DFT results

We ran HSE06+D3 on HgHCO3 (P-1) and found that its net magnetic moment is 0.00 μB/atom.

When Na2Hg3PbBi4 (P4/mmm) is calculated with r2SCAN meta-GGA, the net magnetic moment is 0.00 μB/atom.

When Mo2Se3S (P-6m2) is calculated with r2SCAN+rVV10, the net magnetic moment is 0.00 μB/atom.

When SrGeSe2 (Cc) is calculated with r2SCAN+rVV10, the net magnetic moment is 0.00 μB/atom.

When LaAuAl4Ge2 (R-3m) is calculated with r2SCAN meta-GGA, the net magnetic moment is 0.00 μB/atom.

When YOBr (R-3m) is calculated with r2SCAN+rVV10, the net magnetic moment is 0.00 μB/atom.

When MgPd2Sb (Fm-3m) is calculated with r2SCAN meta-GGA, the net magnetic moment is 0.00 μB/atom.

We ran HSE06+D3 on PdIBr (P21/c) and found that its net magnetic moment is 0.00 μB/atom.